1. interstitial Ag near the interface of amorphous HfO2 on amorphous InGaZn4O7, 3.7 Å into the amorphous InGaZn4O7 from interface 2, bonded to 4 O at charge +5, bonded to 3 O + 3 Zn at charge +1, Fermi level at the VBM of amorphous InGaZn4O7, against fcc Ag: HSE (remark: one site in one model; includes a wider rearrangement of the stack; the defect moves or rebonds away from this site; its depth differs with its charge; a hybrid's energy for a metal is a doubtful reference; not checked against measurements) formation energy of the defect with charge q = +4 -4.17 eV, formation energy of the defect with charge q = +3 -3.37 eV, formation energy of the defect with charge q = +2 -1.85 eV
2. thermal ALD of Ti5Si3 on Si/Ti-terminated Ti5Si3(0001) from TiF4, then Si3H8, doses: 10 Pa for 2 s then 100 Pa for 10 s, with 5 s purges: a mean-field microkinetic model on optB88-vdW//rev-vdW-DF2 (worse than guessing on published processes) (remark: this model missed its lab check; some by-products' volatility is assumed; self-limited growth, off the film's composition) net growth per cycle (GPC) of Si at 200 °C 3.2 atoms/nm², net growth per cycle (GPC) of Ti at 200 °C 1.7 atoms/nm², net growth per cycle (GPC) of Si at 300 °C 7.2 atoms/nm², net growth per cycle (GPC) of Ti at 300 °C 3.6 atoms/nm²
3. ordered Ga₀.₂₅Al₀.₇₅P (P4̄3m), Li_Al, ordered phase of the alloy: r²SCAN Bader charge on Li for defect charge state q = +4 0.87 e, Bader charge on Li for defect charge state q = -2 0.85 e
4. Si₂H₆* → SiH₃SiH₂* + H* on the Si-terminated Mo₃Si(110) surface with 3.7 N(CH₃)₂/nm² preadsorbed, supercell area of 1.35 nm²: harmonic transition-state theory on optB88-vdW//rev-vdW-DF2 (remark: the same calculation in rev-vdW-DF2 missed its lab check on clean surfaces' barriers; the layer rearranges into a higher form than its reference, and a lower one may exist; an adsorbate has partly split; an adsorbed state may be short-lived; the saddle has no imaginary mode on a rigid slab; the search may have missed a lower arrangement of the layer) log10(k1/s⁻¹), forward step, T = 200 °C 10.4, log10(k1/s⁻¹), forward step, T = 300 °C 10.9, log10(k1/s⁻¹), forward step, T = 400 °C 11.1
5. β-Si₃N₄ (P6₃/m), Hᵢ–Ti_Si complex, M_tot = 1 μ_B at q = 0, M_tot = 0 μ_B at q = -1, metastable state at q = 0: DD-r2SCAN (remark: a lower electronic state was found; one vibration describes it poorly; such barriers missed their lab check, and real ones can be far lower) classical barrier to electron trapping by the defect in charge state 0, from configuration-coordinate curves 0.03 eV
6. clean, distorted cubic TaN(100) surface, surface N atom (bonded to 2 Ta, and to C of the adsorbate; 0.8 Å above the adsorbate-free surface's top heavy atom) beside reacted CF2 (split into C (on N and Ta) and 2 × F (on Ta)), θ = 0.65 nm⁻²: r2SCAN ΔSCF on r2SCAN+rVV10 geometries (remark: its lab check passed, but had no case like this; the thin slab distorts; the surface is metastable, as it has a lower form; the slab is probably too thin, so it may be 0.4 eV off; other products may be lower) N 1s core-level binding energy relative to EF (calibrated against one experimental peak) 397.33 eV, N 1s core-level shift with respect to the substrate line -1.10 eV, initial-state N 1s chemical shift referenced to the substrate signal -1.33 eV, final-state relaxation term in BE(N 1s) − BE(substrate N 1s) 0.23 eV
7. Bi-for-Ti substitution in amorphous TiSi, averaged over sites: r²SCAN (remark: a learned potential made the glass) net Bader charge of Bi -0.26 e, atoms-in-molecules (AIM) volume of Bi 23.4 Å^3, magnetic moment per Bi atom 0 Bohr magnetons, nearest-neighbour distance from Bi 2.72 Å
8. dimerized Ge(100)-(2×1) slab with one Ge–SH and one Ge–H bond per dimer (all Ge–SH on the same side of the row), band of the bend of SH bonded to Ge and Hf (the higher in wavenumber of 2 such; one mode per cell) at the reacting site after the step S-H* + HfCl4 → S-HfCl3* + HCl, 1.3 nm² surface cell: rev-vdW-DF2 (remark: the product may have lower forms) harmonic normal-mode frequency 671 cm^-1
9. corundum (Al₂O₃), Y_Al–Ga_Al complex, q = -1, S = 1/2, approximately C1 symmetry: HSE (remark: this charge is never the stable one) N↑ − N↓ summed over all Al atoms 0.03 electrons, N↑ − N↓ summed over all Ga atoms 0.41 electrons, N↑ − N↓ summed over all O atoms 0.49 electrons, N↑ − N↓ summed over all Y atoms 0.07 electrons
10. GaAs, Ir_Ga, charge 0, spin 1, about Cs symmetry, nucleus: Ga with 4 As at 2.45 to 2.47 Å, 4.04 Å from the atom with the most spin, mean of 3 alike: r2SCAN on HSE06 geometries (remark: the ground state is unsure; the isotropic part lacks core polarization; in a test radical the isotropic part was over 25% off the all-electron value) isotropic hf interaction constant a of ⁶⁹Ga 82.2 MHz, Ga-69 dipolar hyperfine constant A_dip (A∥ = A_iso + 2A_dip) 3.54 MHz
11. amorphous SrTiO3, reaction Ti-O + HCl → Ti-Cl + H-O of one molecule with one Ti-O bond, at one 1.78 Å bond picked for a low product, with the attacked Ti bonded to 4 O, and the leaving O to 1 Ti and 3 Sr at angles of 91°, 107° and 148° to the bond: r2SCAN+rVV10 (remark: this method missed its lab check on reaction energies; a learned potential made the glass; other bonds change too; the search is unsure in glasses with a metal; the molecule falls apart with no barrier; the attacked bond doesn't fully break; includes a lasting rearrangement of the glass) energy of reaction from the separated gas molecule and glass, negative when energetically favored -1.56 eV
12. bond scission in SiH₂Cl₂* giving SiH₂Cl* + Cl* on Si-terminated tetragonal WSi₂(112) after adsorption of an additional 14.5 Si atoms nm⁻², supercell area of 1.24 nm²: optB88-vdW//rev-vdW-DF2 (remark: not checked against measurements; the surface itself rearranges; the layer rearranges into a lower form than its reference; an adsorbed state may be short-lived; the search may have missed a lower arrangement of the layer) ΔEr (each adsorbed species calculated separately) -1.66 eV
13. 18.6 H/nm² adsorbed on the initially bare 4H-SiC (112̄0) surface, removal of one surface atom as CH4(g), 1.07 nm² supercell: HSE06//r2SCAN+rVV10 (remark: not checked against measurements; a rebuilt layer, which a real surface needn't reach; an upper bound) E_removal (easiest site found, any ligands from the surface) 3.32 eV
14. reaction MoCp2Cl2* → Mo(cyclo[CCHCHCHCH])CpCl2* + H* on Mo(110) precovered with 5.7 CH3 per nm², supercell area of 1.75 nm²: harmonic transition-state theory on RPBE//rev-vdW-DF2 (remark: an adsorbed state may be short-lived; may be too fast, as any rise to the separated fragments isn't counted; the reactant is unbound in this method, so this means little) log10(k1/s⁻¹), forward step, T = 200 °C 11.3, log10(k1/s⁻¹), forward step, T = 300 °C 11.6, log10(k1/s⁻¹), forward step, T = 400 °C 11.9
15. WC (P6̄m2), freestanding 1.28 nm thick membrane with (0001) surface orientation, made, conduction along [112̄0] at 300 K, decomposed by atomic-sphere projection, ordered array of 6.8 oxygen adatoms per nm² on the upper face of 9 atomic layers ending in tungsten on both sides: r²SCAN relative contribution of adsorbed oxygen to the ballistic conductance 2.0 %, relative contribution of atomic layer 1 from the top (tungsten) to the ballistic conductance 23.4 %, relative contribution of atomic layer 2 from the top (carbon) to the ballistic conductance 2.0 %, relative contribution of atomic layer 3 from the top (tungsten) to the ballistic conductance 12.0 %, relative contribution of atomic layer 4 from the top (carbon) to the ballistic conductance 0.8 %, relative contribution of atomic layer 5 from the top (tungsten) to the ballistic conductance 11.9 %
16. hydroxylated (001) surface of anatase TiO₂ with 4.7 terminal OH groups per nm², surface O atom (bonded to Ti, and to Zr of the adsorbate; accepting an H bond from O; 0.1 Å above the adsorbate-free surface's top heavy atom) beside reacted ZrCp(NMe2)3 (turned into C11H24N3Zr (with H from the slab, on O)), θ = 0.78 nm⁻²: r2SCAN+rVV10 (remark: the real surface's full reconstruction is left out; other products may be lower) d(O–Ti) 1.74 Å, r(O_surf–Zr_ads) 2.33 Å, hydrogen-bond distance to the H of the donor O–H group 1.65 Å